Computed values

According to HSE06, as a correction to r²SCAN+rVV10, the magnesium selenite(0001) surface (R-3, No. 148) has an ionisation potential at the HSE06 level of 6.45 eV and an E_vac − EC (HSE06) of 1.07 eV. At the r²SCAN level, GaSe containing 10^17.45 Be atoms/cm³, grown at 750 °C and anion richness 1 (0 = anion-poor, 1 = anion-rich) shows a log₁₀(p/cm⁻³) of 16.70, a solid solubility as log10(atoms/cm³) of 17.78 and a dopant supersaturation of -0.117 eV. According to DFT (r2SCAN), Cs3LaAsO3(AsO4) (P3m1, No. 156) has a formation energy of -2.19 eV atom⁻¹. At the DFT (r2SCAN) level, NdMgNi4 (F-43m) shows a formation energy of -0.27 eV atom⁻¹. At the DFT (r2SCAN) level, sulvanite-type Cu3TaSe4 (P-43m) shows a ρ of 6.27 g cm⁻³, an energy relative to competing phases of -90 meV/atom and an E_coh of 4.32 eV atom⁻¹. According to r²SCAN+U, MnVO5 (Cm, No. 8) has a calculated Eg (direct) of 0.53 eV. According to HSE (33% exact exchange) with PBEsol spin-orbit shift, 220 °C-grown CuBr + 35% CuI alloy (anion share 1, Li dopant at 10^17.5 atoms/cm³) has an acceptor ionization energy of 0.207 eV. At the r²SCAN+rVV10 level, ThSnTe3 (Pnma, No. 62) shows a formation energy of -0.95 eV atom⁻¹.